{"compound": "pre-reactive complex for the protonolysis reaction W(NH₂)₃Br₂ + NH₃ → W(NH₂)₄Br + HBr in the gas phase", "system": "doublet", "method": "PBE0-D3(BJ)//ωB97X-D3(BJ)", "remark": "not checked against measurements; strong spin-orbit coupling is left out", "enthalpy at 298 K relative to the separated reactants [kJ/mol]": -62.2}
{"compound": "Ni-segregated Rh(111)/TiN(001) coincidence interface", "system": "one solute atom per 1.00 nm², matched at 16:11 surface cells, rotated by 4.3°, TiN strained by 2.4% and -0.8%", "method": "RPBE", "remark": "not checked against measurements; an idealized interface, with no sites tried inside the TiN", "segregation energy from a substitutional site in bulk Rh (negative if bound) (most stable site) [eV]": -0.16}
{"compound": "A-type La₂O₃", "system": "Y–Y complex (YLa–YLa), charge -1, spin 1/2, about C1 symmetry, nucleus: La with 7 O at 2.35 to 2.89 Å, with the most spin", "method": "HSE", "remark": "the defect's images may have set the spin's place; the isotropic part lacks core polarization", "principal ¹³⁹La hyperfine value (smallest in size) [MHz]": 5.36, "principal ¹³⁹La hyperfine value (middle in size) [MHz]": -11.1, "principal ¹³⁹La hyperfine value (largest in size) [MHz]": -13.7}
{"compound": "grain boundary diffusion of Ag along the Σ3(111)[11̄0] symmetric tilt boundary of fcc Cu", "method": "GGA-PBEsol", "remark": "the same calculation in r2SCAN missed its lab check", "energy of the substitutional Ag above the most stable state of Ag there [eV]": 0.00, "energy of the pair of substitutional Ag and a vacancy on Cu sites above the most stable state of Ag there [eV]": 1.11}
{"compound": "non-crystalline In-Zn oxide of metal composition In:Zn = 1:5", "system": "nearest metal to an H on metal at an O vacancy holding two H (charge +2)", "method": "HSE06 ΔSCF on r²SCAN geometries", "remark": "not checked against measurements; a learned potential made the glass; some sites include a lasting rearrangement of the glass", "scatter (1σ) of the core-level Zn 2p binding-energy shift (over 5 sites where that is Zn) [eV]": 0.13}
{"compound": "initially bare ZrN(100) with 4.8 N per nm² removed and 3 F put in place of each", "system": "0.84 nm² cell", "method": "r²SCAN+rVV10", "remark": "a rebuilt layer, which a real surface needn't reach; its electronic state is in doubt", "mean Bader charge before the modification (lifted surface Zr bonded to 5 F of the added atoms) [e]": 1.99, "mean Bader charge after the modification (lifted surface Zr bonded to 5 F of the added atoms) [e]": 2.69, "mean length of the intact back bonds to N before the modification (lifted surface Zr bonded to 5 F of the added atoms) [Å]": 2.294, "mean length of the intact back bonds to N after the modification (lifted surface Zr bonded to 5 F of the added atoms) [Å]": 2.214}
{"compound": "second intermediate in the aqueous cleavage of the Si-O bond of Si(C6H5)(OH)2-OSiH3 (a cluster model of a low-k film or a silane's monolayer) by HF with H3O⁺", "system": "3 further explicit waters, etchant at 1 mol/L, its parts already together, associative path; at this point: adduct", "method": "ωB97M-V/SMD//B3LYP-D4", "Si-O Wiberg bond order (bond to the leaving group)": 0.38, "intrinsic atomic orbital charge on the central Si [e]": 1.84, "intrinsic atomic orbital charge on the leaving O [e]": -0.85, "Si-F Wiberg bond order (new bond)": 0.53}
{"compound": "ordered AlSb₀.₁₂₅As₀.₈₇₅", "space_group": "#216", "system": "Pb incorporated on the Al sublattice (PbAl), an ordered alloy, on the 16e site with 4 As neighbours at a mean 2.48 Å", "method": "DD-RSH-CAM", "remark": "this method missed its lab check", "highest stable charge [e]": 1}
{"compound": "perovskite CaTiO₃ with 1 Ca replaced by La and 1 Ti by Sc in a supercell of 8 formula units", "system": "one quasi-random cell, stress-free, space group P1, pseudocubic axes a ≤ b ≤ c, single domain at 0 K and fixed strain", "method": "LDA", "remark": "the same calculation in r2SCAN+rVV10 missed its lab check; the perovskite cell's tilts and polarity may come from its cation order; functionals disagree on how polar it is; the cell is polar, so this may be a frozen ferroelectric's response; r2SCAN+rVV10 overestimates undoped CaTiO3's permittivity", "permittivity between fields of ±1 MV/cm (along a)": 121, "polarization induced by 1 MV/cm (along a, in the stiffer sense) [μC/cm²]": 10.58, "energy density stored at 1 MV/cm (along a, in the stiffer sense) [J/cm³]": 4.50, "polarization induced by 1 MV/cm (along a, in the softer sense) [μC/cm²]": 10.72, "energy density stored at 1 MV/cm (along a, in the softer sense) [J/cm³]": 4.48}
{"compound": "SiH₃CH₃ adsorbate on a Mo/Si-terminated (110) slab of tetragonal MoSi₂", "method": "detailed balance with unit sticking on r²SCAN+rVV10//rev-vdW-DF2", "remark": "the same calculation in rev-vdW-DF2 missed its lab check on binding energies", "log10 of the desorption rate constant in s⁻¹ (200 °C)": 0.3, "log10 of the desorption rate constant in s⁻¹ (300 °C)": 3.0, "log10 of the desorption rate constant in s⁻¹ (400 °C)": 4.9}
{"compound": "sapphire (Al₂O₃)", "system": "Zr incorporated on the Al sublattice (ZrAl), neutral, 1 unpaired electron, 1e20 defects/cm³", "method": "HSE06 (partly with r²SCAN force constants) + T-matrix and Boltzmann transport", "remark": "the same calculation in r2SCAN missed its lab check; leaves out scattering by the defect's spin or reorientation", "mean phonon-defect scattering rate (2 THz) [ns⁻¹]": 2.1, "mean phonon-defect scattering rate (3 THz) [ns⁻¹]": 17, "mean phonon-defect scattering rate (4 THz) [ns⁻¹]": 190, "mean phonon-defect scattering rate (6 THz) [ns⁻¹]": 220, "mean phonon-defect scattering rate (8 THz) [ns⁻¹]": 150, "mean phonon-defect scattering rate (12 THz) [ns⁻¹]": 160}
{"compound": "HfO2", "space_group": "Pca21", "system": "Si on Hf's site next to a vacancy of O, charge +1, spin 1/2, on the O site with 4 Hf at a mean 2.18 Å, about C1 symmetry", "method": "DD-PBE0 on HSE06 geometries", "remark": "the electron may be partly the host's own", "net spin on all the Hf atoms [electrons]": 0.68, "net spin on all the O atoms [electrons]": 0.32, "net spin on all the Si atoms [electrons]": 0.00}
{"compound": "amorphous phase of InGaZnO₄ (270 K/ps quench)", "system": "O atom (neighbours Ga at 1.82 Å (which has 4 O), Ga at 1.88 Å (4 O), In at 2.28 Å (6 O); 2.59 Å from the defect) at an O vacancy (charge 0; the missing O was bonded to 2 In and 1 Ga; nearest metals In at 1.7 Å, In at 2.1 Å, Ga at 2.4 Å, Ga at 3.1 Å and Ga at 3.4 Å), 1 eV broadening, energy scale calibrated to ZnO's measured peak", "method": "LAK with a full core hole on r²SCAN geometries", "remark": "not checked against measurements; a learned potential made the glass; the structure isn't a minimum in HSE06", "peak cross-section of the O K-edge absorption (1st of 3 peaks) [Mb]": 1.35, "peak cross-section of the O K-edge absorption (2nd of 3 peaks) [Mb]": 0.60, "peak cross-section of the O K-edge absorption (3rd of 3 peaks) [Mb]": 0.35}
{"compound": "NH₃ adsorbed on the Mo(321) surface with 2.4 preadsorbed Cp ligands per nm²", "system": "1.67 nm² cell", "method": "rev-vdW-DF2", "remark": "this method missed its lab check on clean surfaces; the layer has a lower arrangement that the search missed", "adsorption energy (negative if bound) [eV]": -0.68}
{"compound": "bixbyite In₂O₃", "space_group": "#206", "system": "Mn incorporated on the In sublattice (MnIn), on the In site with 6 O neighbours at a mean 2.18 Å, net spin 3 μB at charge +1 and 4 μB at charge 0, in a metastable form at charge 0", "method": "HSE", "mass-weighted displacement ΔQ between the charge states (+1/0) [amu^½ Å]": 2.57, "largest displacement of an atom between the charge states (+1/0) [Å]": 0.30}
{"compound": "elementary step Ir(acac)(CO)* → Ir(acac)* + CO* on an Ir(100) slab", "system": "acac: acetylacetonate", "method": "RPBE//rev-vdW-DF2", "activation barrier from the adsorbed reactant [eV]": 0.37}
{"compound": "wurtzite GaN", "space_group": "#186", "system": "As incorporated on the N sublattice (AsN), charge +1, 1 unpaired electron", "method": "PBEsol (partly with r²SCAN force constants) + T-matrix", "remark": "not checked against measurements; the defect's scattering is probably a little low; a charged defect's resonance can depend on the cell's size; leaves out scattering by the defect's spin or reorientation; rough, as its electronic state depends on the k-points; sensitive to a small gap between the defect's levels", "lowest resonant phonon-scattering frequency (sharp or broad, from the scattering phase shifts) [THz]": 3.0}
{"compound": "MgO", "space_group": "#225", "system": "Ag incorporated on the Mg sublattice (AgMg), charge 0, spin 1/2, about D4h symmetry, nucleus: Ag with 6 O at 2.14 to 2.26 Å, part of the defect and with the most spin", "method": "r²SCAN on HSE06 geometries", "net spin on the atom (in its Voronoi cell) [electrons]": 0.463}
{"compound": "amorphous WO3", "system": "reaction W-O + H2O → W-OH + H-O of one molecule with one W-O bond, mean over 3 typical bonds", "method": "r²SCAN+rVV10", "remark": "barely checked against measurements; a learned potential made the glass; its cells are open ones, with large voids; probably about 0.2 eV too low, to judge by coupled cluster on molecules; the search is unsure in glasses with a metal; at some sites the attacked bond doesn't fully break; at some sites a higher saddle may lie on the way", "transition-state energy (relative to the free gas and the empty glass) [eV]": 0.39}
{"compound": "beta-Ga₂O₃", "space_group": "#12", "system": "Hf–O complex (Hf_{Ga}–Oᵢ), charge 0, spin 1/2, on the Ga site with 6 O at a mean 2.00 Å, about C1 symmetry, nucleus: Ga with 6 O at 1.86 to 2.19 Å, 3.34 Å from the atom with the most spin", "method": "HSE", "remark": "this charge is never the stable one", "quadrupole coupling eQVzz/h of ⁶⁹Ga [MHz]": -25.4, "field-gradient asymmetry η": 0.29, "net spin on the atom (in its Voronoi cell) [electrons]": -0.002, "net s spin on the atom (in its PAW sphere) [electrons]": -0.002, "net p spin on the atom (in its PAW sphere) [electrons]": -0.002, "net d spin on the atom (in its PAW sphere) [electrons]": 0.001}
{"compound": "amorphous Ga-Zn-O (Ga:Zn = 2:1) containing one interstitial O₂ molecule", "system": "mean over sites beside voids", "method": "HSE", "remark": "a learned potential made the glass; not checked against measurements, and a related check on crystals missed", "effective correlation energy U [eV]": 0.15}
{"compound": "O vacancy decorated with 2 H atoms near the amorphous Al₂O₃/amorphous SiO₂ interface", "system": "0.5 Å into the amorphous SiO2 from interface 1", "method": "r²SCAN", "remark": "one site in one model; the passivant doesn't stay bonded at the defect; includes a wider rearrangement of the stack; an unsure charge correction; the same calculation in HSE06 missed its lab check", "transition level above valence band of amorphous Al2O3 (+4/+2) [eV]": 0.76}
{"compound": "alpha-quartz GeO₂", "space_group": "#152", "system": "Si–Y complex (SiGe–YGe), charge -1, C1 symmetry", "method": "RPBE at r²SCAN's lattice", "remark": "the structure may be metastable in r2SCAN", "mean distance from Si to 3 O neighbours (for the defect's Si) [Å]": 1.638}
{"compound": "bare monoclinic ZrO2(-111)", "system": "C atom (bonded to 3 F and C; one of 2 alike) of intact adsorbed hexafluoroacetylacetone (enol), coverage 0.75 per nm²", "method": "r²SCAN ΔSCF on r²SCAN+rVV10 geometries", "remark": "not checked against measurements; at best metastable, as a reacted form is lower", "core-level C 1s binding-energy shift (relative to C bonded to 3 F and C in gaseous Hhfac, a mean over 2 such atoms) [eV]": -1.65, "initial-state part of the C 1s shift (relative to C bonded to 3 F and C in gaseous Hhfac, a mean over 2 such atoms) [eV]": -0.50, "final-state (screening) part of the C 1s shift (relative to C bonded to 3 F and C in gaseous Hhfac, a mean over 2 such atoms) [eV]": -1.15}
{"compound": "β-Si₃N₄", "system": "Se incorporated on the N sublattice (SeN), charge -2, spin 1/2, on the N site with 3 Si at a mean 1.74 Å, about C1 symmetry, nucleus: Se with 3 Si at 2.33 to 2.75 Å, part of the defect, 2.33 Å from the atom with the most spin", "method": "HSE", "remark": "this charge is never the stable one; the isotropic part lacks core polarization; in a test radical the isotropic part was over 25% off the all-electron value", "isotropic ⁷⁷Se hyperfine coupling a [MHz]": -0.58, "axial ⁷⁷Se hyperfine coupling b (A∥ = a + 2b) [MHz]": 81.5}
{"compound": "TaN", "space_group": "#187", "system": "WC-type structure, in tension along [2-1-13], other stresses relaxed", "method": "r²SCAN", "Young's modulus (at small strain) [GPa]": 616}
{"compound": "the aqueous cleavage of the Si-O bond of Si(CH3)F2-OSiH3 (a cluster model of a low-k organosilicate) by HF", "system": "3 further explicit waters, etchant at 1 mol/L, an alternative to the lowest path found, associative path", "method": "DLPNO-CCSD(T)/CBS//B3LYP-D4 plus ωB97M-V/SMD solvation", "remark": "this method missed its lab check", "Gibbs energy barrier at 25 °C (largest rise from the reactants or any minimum reached first) [kJ/mol]": 63.7}
{"compound": "ScAl7N8", "space_group": "Cm", "system": "Pt on Al's site, an ordered alloy, on the 2a site with 4 N neighbours at a mean 1.91 Å", "method": "r²SCAN with HSE06 band edges", "remark": "a charge may not be stable; the carriers may be the host's own", "highest stable charge [e]": 3}
{"compound": "calcium- and silicon-codoped wurtzite GaN, with 16.7% and 16.7% of cation sites occupied, respectively", "system": "(0001) film at 0% biaxial strain, one quasi-random Ga32Ca8Si8N48 cell", "method": "r²SCAN", "remark": "not checked against measurements", "electromechanical coupling kt² [%]": 1.1}
{"compound": "near-interfacial V_O in an amorphous La₂O₃/HfO₂ bilayer, both layers amorphous", "system": "0.5 Å into the amorphous HfO2 from interface 1, at a site bonded to 2 Hf + 2 La", "method": "HSE", "remark": "one site in one model; a lower structure may be missing; this method missed its lab check", "transition level above valence band of amorphous La2O3 (+2/+1) [eV]": 3.57, "transition level below conduction band of amorphous La2O3 (+2/+1) [eV]": 1.15, "transition level above valence band of amorphous HfO2 (+2/+1) [eV]": 4.25, "transition level below conduction band of amorphous HfO2 (+2/+1) [eV]": 1.30}
{"compound": "reaction Ru(C2H5)Cp(CO)2* → Ru(C2H5)(CO)2* + (Cp)* on Ru(10-15) precovered with 4.1 C2H5 per nm²", "system": "1.69 nm² cell", "method": "harmonic transition-state theory on rev-vdW-DF2", "remark": "this method missed its lab check on clean surfaces' barriers; the barrier may be far too high, as the path may not begin at the reactant's lowest pose; the saddle has no imaginary mode on a rigid slab; any barrier to entering the layer is left out; DFT didn't follow the whole path; may be too fast, as any rise to the separated fragments isn't counted", "log10 of the reaction probability per collision from the gas (300 °C, if the layer doesn't block it)": 0.0}
{"compound": "paired Nb_W and O_Se substitutionals at adjacent sites in free-standing monolayer 2H-WSe₂", "method": "HSE", "remark": "such sites, shapes and spins missed their lab check", "Bader charge of the Nb atom (charge -1) [e]": 1.63, "distance from the O atom to its nearest neighbour, W (charge -1) [Å]": 2.04, "Bader charge of the O atom (charge -1) [e]": -1.19}